ScNbFeSiGe (Cm) by DFT-HSE06 (remark: doubtful: it includes the strain energy of another functional's geometry) -> energy of mixing from ScNbFeSi2 and ScNbFeGe2 in the C2/m structure 3.504 meV/atom